1. bare TiN(100) versus amorphous SiO2 with 4.1 OH per nm², initial uptake of tricarbonyl(trimethylenemethane)ruthenium after the inhibitor 1,2,4-triazole (100 Pa; a full layer wherever it stays), precursor at 10 Pa: transition-state theory on rev-vdW-DF2//r2SCAN+rVV10 (no better than guessing on published processes) (remark: this method missed its lab check on sticking probabilities; first steps on ideal surfaces, not a film's selectivity; one patch of a glass that a learned potential made; the limits are for a further step that takes 1 s or no time; the reference surface relaxed to a lower form; the slab has a lower form; this approach missed its lab check on selectivity; uptake on TiN(100) may be too low) lower limit of log10 of the uptake rate on TiN(100) over that on SiO2 at 250 °C -5.3, lower limit of log10 of the uptake rate on TiN(100) over that on SiO2 at 350 °C -4.6, log10 of the TiN(100)/SiO2 uptake rate ratio, upper limit, at 250 °C -3.0, log10 of the TiN(100)/SiO2 uptake rate ratio, upper limit, at 350 °C -0.6